F at an interstitial site in 4H-SiC (4H, q = +1, without phonon-carrier scattering, n_def = 1×10²⁰ cm⁻³) was studied in HSE06 (partly with r2SCAN force constants) + T-matrix and Boltzmann transport (remark: the same calculation in r2SCAN missed its lab check on dopants that give free carriers; the defect's scattering is probably a little low; rough, as an atom is too loosely held to be harmonic), where its average phonon-defect scattering rate at 2 THz equals 0.46 ns⁻¹, its average phonon-defect scattering rate at 3 THz equals 0.62 ns⁻¹, its average phonon-defect scattering rate at 4 THz equals 3.4 ns⁻¹, its average phonon-defect scattering rate at 6 THz equals 36 ns⁻¹, its average phonon-defect scattering rate at 8 THz equals 78 ns⁻¹ and its average phonon-defect scattering rate at 12 THz equals 64 ns⁻¹.

Fe on In's site in ZnInGaO4 (space group R3m) (ordered model, charge +1, 4 unpaired electrons, no free-carrier scattering, 1e20 defects/cm³) was studied in r2SCAN + T-matrix and Boltzmann transport (remark: this method missed its lab check on dopants that give free carriers; the defect's scattering is probably a little low; leaves out scattering by the defect's spin or reorientation; the change in the bonds probably reaches beyond the atoms calculated; the real, disordered material conducts heat much less well), where its average phonon-defect scattering rate at 0.5 THz equals 0.041 ns⁻¹, its average phonon-defect scattering rate at 1 THz equals 0.65 ns⁻¹, its average phonon-defect scattering rate at 1.5 THz equals 3.4 ns⁻¹, its average phonon-defect scattering rate at 2 THz equals 11 ns⁻¹, its average phonon-defect scattering rate at 3 THz equals 47 ns⁻¹ and its average phonon-defect scattering rate at 4 THz equals 70 ns⁻¹.